{"compound": "MgScGaO4", "space_group": "R3m", "system": "+1% uniaxial strain along [0001], other dimensions held", "method": "PBEsol", "avg. NN distance rNN [Å]": 1.978, "minimum distance from O to its nearest neighbors [Å]": 1.906, "longest O bond length in the first coordination shell [Å]": 2.159}
{"compound": "Ta2O5", "space_group": "Cmmm", "system": "+2% biaxial strain in the (100) plane, other dimensions held", "method": "PBE", "avg. NN distance rNN [Å]": 1.972, "minimum distance from O to its nearest neighbors [Å]": 1.935, "longest O bond length in the first coordination shell [Å]": 2.277}
{"compound": "HfSiN2O", "space_group": "Cc", "system": "on the lattice of GeSiN2O", "method": "PBEsol", "avg. NN distance rNN [Å]": 1.712, "average distance from the Hf site to its 4 nearest neighbors [Å]": 2.003}
{"compound": "NbW3Se8", "space_group": "Imm2", "system": "+1.5% shear strain between [001] and [010]", "method": "PBE+D3(BJ)", "avg. NN distance rNN [Å]": 2.541, "minimum distance from Se to its nearest neighbors [Å]": 2.531, "longest Se bond length in the first coordination shell [Å]": 2.585}